DFT results

Task: estimate the HSE06 result for interstitial O in a stack of orthorhombic Hf0.5Zr0.5O2 between W(001) electrodes with 6.0 more O per nm² (1.9 Å from the outermost atomic plane of the electrode at interface 1, 7.5×10¹³ cm⁻²) (remark: one site in one model; the defect moves or rebonds away from this site).
Answer: number of electrons the electrode gains from the defect, from Bader analysis -1.06 and charge state of the O atom by Bader charge partitioning -1.30 e

Q: What does HSE06 give for an O vacancy in a stack of amorphous HfO2 between TiN(001) electrodes with 5.2 more O per nm² (4.2 Å from the electrode's outer plane at interface 2, in the amorphous HfO2, at a site bonded to 4 Hf, 8.6×10¹³ per cm²) (remark: one site in one model; the defect moves or rebonds away from this site; includes another atom's leaving its site; HSE06 and r2SCAN ended in different structures)?
A: The number of electrons the electrode gains from the defect, from Bader analysis is 0.64 and the shortest Hf–Hf interatomic distance across the vacancy is 3.29 Å.

Task: estimate the HSE06 result for La on Hf's site in a stack of monoclinic HfO2(010) between W(110) electrodes with 5.6 more O per nm² (2.7 Å from the electrode's outer plane at interface 1, at a site bonded to 6 O, 9.4×10¹³ per cm²) (remark: one site in one model).
Answer: number of electrons the electrode gains from the defect, from Bader analysis -0.37 and charge state of the La atom by Bader charge partitioning 2.07 e

Q: What does LAK give for an O vacancy in a stack of amorphous SiO2 sandwiched between Mo(110) electrodes, with an excess of 1.8 O per nm² (1.7 Å from the outermost atomic plane of the electrode at interface 1, coordinated by 2 Mo and 1 Si, 8.9×10¹³ cm⁻²) (remark: one site in one model; only metastable here)?
A: The number of electrons the electrode gains from the defect, from Bader analysis is 0.33.

Q: What does r2SCAN give for an O vacancy in a stack of amorphous Al2O3 sandwiched between TiN(001) electrodes (3-fold Al-coordinated site in a-Al2O3, 3.5 Å from the electrode's outermost plane at interface 2, 8.6×10¹³ cm⁻²) (remark: one site in one model; unstable Bader basins)?
A: The number of electrons the electrode gains from the defect, from Bader analysis is 0.00.

Q: What does r2SCAN give for interstitial H in a stack of amorphous SiO2 between TiN(001) electrodes with 1.7 extra O per nm² (2.0 Å from the outermost atomic plane of the electrode at interface 1, 8.6×10¹³ cm⁻²) (remark: one site in one model)?
A: The number of electrons the electrode gains from the defect, from Bader analysis is -0.67, the length of the shortest bond formed by the H atom, with Si is 1.58 Å and the charge state of the H atom by Bader charge partitioning is -0.69 e.

Task: estimate the PBEsol result for Cl doping on the O site in an amorphous Al2O3 capacitor stack with Mo(110) electrodes on both sides (1.8 Å from the outermost atomic plane of the electrode at interface 1, coordinated by 1 Al and 3 Mo, 8.9×10¹³ cm⁻²) (remark: one site in one model; includes another atom's leaving its site).
Answer: number of electrons the electrode gains from the defect, from Bader analysis 0.38 and charge state of the Cl atom by Bader charge partitioning -0.63 e

Q: What does r2SCAN give for Al occupying one Hf site in a monoclinic HfO2(010) stack with Mo(110) top and bottom electrodes and extra O at an areal density of 5.6 nm⁻² (interface #1, 3.3 Å from the electrode's outermost atomic layer, in the monoclinic phase of HfO2, CN = 7 (O), 9.4×10¹³/cm²) (remark: one site in one model; includes another atom's leaving its site)?
A: The number of electrons the electrode gains from the defect, from Bader analysis is -0.51, the length of the shortest bond formed by the Al atom, with O is 1.79 Å and the charge state of the Al atom by Bader charge partitioning is 2.58 e.

Task: estimate the r2SCAN result for O-vacancy defect in a sandwich of W(110), amorphous Al2O3 and W(110) (4-fold Al-coordinated site in a-Al2O3, 5.8 Å from the electrode's outermost plane at interface 1, 8.8×10¹³ cm⁻²) (remark: one site in one model; another charge is nearly as low; unstable Bader basins).
Answer: number of electrons the electrode gains from the defect, from Bader analysis -0.25

Task: estimate the LAK result for interstitial F in a stack of orthorhombic Hf0.5Zr0.5O2 between TiN(111) electrodes (1.1 Å from the outermost atomic plane of the electrode at interface 1, 6.3×10¹³ cm⁻²) (remark: one site in one model).
Answer: number of electrons the electrode gains from the defect, from Bader analysis -0.34 and charge state of the F atom by Bader charge partitioning -0.85 e

Task: estimate the r2SCAN result for H at O's lattice site in an m-ZrO2(010) stack between TiN(001) electrodes (1.8 Å from the outermost atomic plane of the electrode at interface 1, coordinated by 1 Ti and 2 Zr, 9.2×10¹³ cm⁻²) (remark: one site in one model).
Answer: number of electrons the electrode gains from the defect, from Bader analysis 0.27, length of the shortest bond formed by the H atom, with Ti 1.95 Å and charge state of the H atom by Bader charge partitioning -0.66 e

Task: estimate the LAK result for La_Hf in the Pt(111)/m-HfO2(010)/Pt(111) stack (interface 1, 2.3 Å from the electrode's outermost plane, site with 7 O neighbours, 9.4×10¹³ per cm²) (remark: one site in one model; includes another atom's leaving its site; run without spin).
Answer: number of electrons the electrode gains from the defect, from Bader analysis -0.56 and charge state of the La atom by Bader charge partitioning 2.06 e

Q: What does LAK give for an O vacancy in a stack of amorphous Ta2O5 between TiN(001) electrodes with 5.2 more O per nm² (2.0 Å from the electrode's outer plane at interface 1, at a site bonded to 1 Ta + 1 Ti, 8.6×10¹³ per cm²) (remark: one site in one model)?
A: The number of electrons the electrode gains from the defect, from Bader analysis is 0.81.

Q: What does LAK give for Al on Hf's site in a stack of monoclinic HfO2(001) between TaN(001) electrodes (3.2 Å from the electrode's outer plane at interface 1, in the monoclinic HfO2, at a site bonded to 1 N + 6 O, 7.5×10¹³ per cm²) (remark: one site in one model; the defect moves or rebonds away from this site; includes another atom's leaving its site)?
A: The number of electrons the electrode gains from the defect, from Bader analysis is -0.56 and the charge state of the Al atom by Bader charge partitioning is 1.68 e.

Task: estimate the r2SCAN result for oxygen interstitial in an amorphous Al2O3 capacitor stack with Ru(0001) electrodes (1.4 Å from the outermost atomic plane of the electrode at interface 2, 10.5×10¹³ cm⁻²) (remark: one site in one model).
Answer: number of electrons the electrode gains from the defect, from Bader analysis -1.05, length of the shortest bond formed by the O atom, with Al 1.72 Å and charge state of the O atom by Bader charge partitioning -1.34 e

Task: estimate the HSE06 result for N on O's site in a stack of amorphous HfO2 and amorphous SiO2 between TiN(001) electrodes with 1.7 more O per nm² (10.5 Å from the electrode's outer plane at interface 1 (with the amorphous HfO2) and 1.7 Å from the boundary between the oxides, in the amorphous HfO2, at a site bonded to 3 Hf, 8.6×10¹³ per cm²) (remark: one site in one model).
Answer: number of electrons the electrode gains from the defect, from Bader analysis -0.52, length of the shortest bond formed by the N atom, with Hf 2.05 Å and charge state of the N atom by Bader charge partitioning -1.76 e